First-principles data

Within DFT-r2SCAN, an O atom (bonded to 1 In, 1 Ga and 1 Zn; 3.51 Å from the defect) at an O vacancy (charge +2; the missing O was bonded to 1 Ga and 2 Zn; nearest metals Zn at 2.3 Å, Zn at 3.0 Å, Ga at 3.4 Å, Zn at 3.5 Å and Ga at 3.6 Å) in am-InGaZnO4 (remark: such values missed their lab check; a learned potential made the glass; includes a lasting rearrangement of the glass) is found to have an oxygen-17 quadrupolar coupling C_Q of 4.87 MHz and an asymmetry parameter η of the electric field gradient tensor of 0.33.